With LAK ΔSCF on r2SCAN geometries, we obtain for a Ga atom (with a share of the trapped electrons; neighbours O at 1.86, 1.88 and 1.89 Å; nearest metal In at 2.86 Å; 1.56 Å from the defect) at an O vacancy (charge 0; the missing O was bonded to 2 In and 1 Ga; nearest metals Ga at 1.6 Å, In at 1.9 Å, In at 2.6 Å, Ga at 3.1 Å and In at 3.6 Å) in amorphous In-Ga oxide (In:Ga = 2:1) (remark: not checked against measurements; a learned potential made the glass) a Ga 2p core-level binding energy shift relative to the Ga average in the defect-free film of -0.61 eV.

Calculations on a Ga atom (with a share of the trapped electrons; neighbours O at 1.92, 1.95 and 2.04 Å; nearest metal Ga at 2.52 Å; 1.59 Å from the defect) at an O vacancy (charge 0; the missing O was bonded to 2 Ga and 1 Zn; nearest metals Ga at 1.2 Å, Ga at 1.6 Å, Zn at 2.5 Å, Ga at 3.1 Å and Ga at 3.3 Å) in amorphous gallium zinc oxide with an atomic Ga:Zn ratio of 5:1 with HSE06 ΔSCF on r2SCAN geometries (remark: not checked against measurements; a learned potential made the glass) yield a Ga 2p core-level binding energy shift relative to the Ga average in the defect-free film of -0.02 eV.

Calculations on a Ga atom (with a share of the trapped electrons; neighbours O at 1.87, 1.89 and 2.10 Å; nearest metal Ga at 2.55 Å; 1.47 Å from the defect) at an O vacancy (charge 0; the missing O was bonded to 2 Ga and 1 Zn; nearest metals Ga at 1.5 Å, Ga at 1.7 Å, Ga at 3.5 Å, Ga at 3.6 Å and Zn at 3.6 Å) in amorphous Ga-Zn oxide (Ga:Zn = 1:1) with LAK ΔSCF on r2SCAN geometries (remark: not checked against measurements; a learned potential made the glass; includes a lasting rearrangement of the glass) yield a Ga 2p core-level binding energy shift relative to the Ga average in the defect-free film of 0.17 eV.

Calculations on a Ga atom (with a share of the trapped electrons; neighbours O at 1.85, 1.94, 2.00 and 2.08 Å; nearest metal In at 2.89 Å; 1.77 Å from the defect) at an O vacancy (charge 0; the missing O was bonded to 2 In, 1 Ga and 1 Zn; nearest metals In at 1.7 Å, Ga at 1.8 Å, Zn at 2.2 Å, In at 2.4 Å and In at 3.4 Å) in a-In–Ga–Zn–O with cation ratio In:Ga:Zn = 3:2:1 with r2SCAN ΔSCF (remark: not checked against measurements; a learned potential made the glass) yield a Ga 2p core-level binding energy shift relative to the Ga average in the defect-free film of -0.34 eV.

Calculations on a Ga atom (with a share of the trapped electrons; neighbours O at 1.86, 1.88 and 1.96 Å; nearest metal Ga at 2.46 Å; 1.48 Å from the defect) at an O vacancy (charge 0; the missing O was bonded to 3 Ga; nearest metals Ga at 1.5 Å, Ga at 1.9 Å, Ga at 2.2 Å, Ga at 3.1 Å and Zn at 3.4 Å) in amorphous gallium zinc oxide with an atomic Ga:Zn ratio of 2:1 with r2SCAN ΔSCF (remark: not checked against measurements; a learned potential made the glass; includes a lasting rearrangement of the glass) yield a Ga 2p core-level binding energy shift relative to the Ga average in the defect-free film of -0.38 eV.

Calculations on a Ga atom (neighbours O at 1.84, 1.87 and 1.87 Å; H at 1.62 Å; nearest metal Ga at 2.78 Å; 1.62 Å from the defect) at an O vacancy holding one H (charge +1; as H on metal; the missing O was bonded to 1 In and 2 Ga; nearest metals Ga at 1.9 Å, Ga at 2.1 Å, In at 2.2 Å, Ga at 3.6 Å and Ga at 3.6 Å) in amorphous indium gallium oxide with an atomic In:Ga ratio of 1:5 with LAK ΔSCF on r2SCAN geometries (remark: not checked against measurements; a learned potential made the glass; without the cell's charged background, about 0.2 eV higher per unit of positive charge) yield a Ga 2p core-level binding energy shift relative to the Ga average in the defect-free film of 0.06 eV.

Calculations on a Ga atom (neighbours O at 1.82, 1.97, 2.06 and 2.09 Å; H at 1.57 Å; nearest metal Ga at 3.12 Å; 1.57 Å from the defect) at an O vacancy holding one H (charge -1; as H on metal; the missing O was bonded to 3 Ga; nearest metals Ga at 1.4 Å, Ga at 1.7 Å, Ga at 2.1 Å, Ga at 3.1 Å and Ga at 3.5 Å) in amorphous Ga₂O₃ with r2SCAN ΔSCF (remark: not checked against measurements; a learned potential made the glass; metals trap two of the electrons; without the cell's charged background, about 0.2 eV higher per unit of positive charge) yield a Ga 2p core-level binding energy shift relative to the Ga average in the defect-free film of -0.63 eV.

Calculations on a complex of a Na atom occupying a Mg lattice site and a Ga atom occupying a Mg lattice site in rock-salt MgO (charge 0, atom: Ga with 6 O at 2.00 to 2.07 Å, part of the defect) with PBEsol ΔSCF on r2SCAN geometries (remark: such values missed their lab check, which had only other elements) yield a Ga 2p core-level shift with respect to Ga_Mg in the +1 charge state of -0.42 eV.

With r2SCAN ΔSCF, we obtain for the metal atom (of those within 4 Å) whose 1s level changes most at an O vacancy (charge +2) in a-InGaZnO₄ cooled at a rate of 3 × 10¹² K/s (remark: not checked against measurements; a learned potential made the glass; without the cell's charged background, about 0.2 eV higher per unit of positive charge; some sites aren't minima in HSE06; most sites include a lasting rearrangement of the glass) a Ga 2p core-level shift (CLS) averaged over 11 Ga sites and referenced to the mean Ga binding energy in the defect-free film of 0.54 eV, a ΔEB(Ga 2p) relative to the Ga average in the defect-free film (minimum of 11 Ga sites) of -0.45 eV, a Ga 2p core-level shift (CLS) from the mean Ga 2p BE of the defect-free film, maximum across the 11 sites that are Ga of 1.56 eV, a Ga 2p ⟨ΔEb⟩ over the 4 sites with bonds to 3 O (zero at the mean Ga binding energy of the film without defects) of 1.10 eV and a Ga 2p ⟨ΔEb⟩ over the 5 sites with bonds to 4 O (zero at the mean Ga binding energy of the film without defects) of 0.10 eV.

With r2SCAN ΔSCF, we obtain for a Ga atom (neighbours O at 1.80, 1.82, 1.90 and 1.92 Å; nearest metal In at 3.00 Å) in a-In–Ga–Zn–O with cation ratio In:Ga:Zn = 2:3:1 (no defects, quench #3) (remark: not checked against measurements; a learned potential made the glass) a Ga 2p core-level binding energy shift relative to the Ga average in the defect-free film of 0.03 eV.

Calculations on a Ga atom (neighbours O at 1.79, 1.83, 1.83 and 1.87 Å; nearest metal Zn at 3.07 Å) in a-In–Ga–Zn–O with cation ratio In:Ga:Zn = 5:1:3 (no defects, quench #5) with r2SCAN ΔSCF (remark: not checked against measurements; a learned potential made the glass) yield a Ga 2p core-level binding energy shift relative to the Ga average in the defect-free film of -0.40 eV.

With r2SCAN ΔSCF, we obtain for a Ga atom (neighbours O at 1.90, 1.95, 1.95 and 2.04 Å; H at 1.70 Å; nearest metal Zn at 2.84 Å; 1.7 Å from the defect) at an O vacancy holding one H (charge +1; as H on metal; the missing O was bonded to 1 In, 1 Ga and 1 Zn; nearest metals Ga at 2.1 Å, Zn at 2.1 Å, In at 2.7 Å, Ga at 2.7 Å and Zn at 3.1 Å) in a-In–Ga–Zn–O with cation ratio In:Ga:Zn = 1:4:1 (remark: not checked against measurements; a learned potential made the glass; without the cell's charged background, about 0.2 eV higher per unit of positive charge) a Ga 2p core-level binding energy shift relative to the Ga average in the defect-free film of -0.06 eV.